V5GaAl2, (100)-cut slab, about 9 Å thick ({110} on the underlying tetragonal axes), with In for the outermost Al / LDA / work function 4.7 eV
Sr3Ca3As4P2 [P-62m, #189], substitutional silicon impurity at the phosphorus site, 1 in 6 / r2SCAN (remark: doubtful) / net spin moment of the cell 0.500 μB / largest spin moment on one atom 0.100 μB
In6P5As [Pmm2, #25], substitutional ruthenium impurity at the indium site (site 4 of 4), 1 in 12 / MS-PBEl (remark: doubtful: it includes the strain energy of another functional's geometry) / substitution energy 1.8 eV
RhAsTe [Pca21, #29] / BEEF-vdW / hole mass (harmonic mean over directions) 0.271 m_e